Computed values

## MnBiO₂F₂ (#15)
PBE+U results
largest single-site spin moment (m_max): 3.880 Bohr magnetons

## Sn₂CuAu (#164)
PBE results
remark: without LO-TO splitting
top zone-centre optical mode: 191 cm⁻¹